First-principles data

monoclinic In$_{6}$Ga$_{6}$P$_{9}$SbAs$_{2}$ (#6) by PBEsol -> mixing enthalpy with respect to Pmm2 In$_{2}$Ga$_{2}$P$_{3}$As and Pmm2 In$_{2}$Ga$_{2}$P$_{3}$Sb 2.559 meV/atom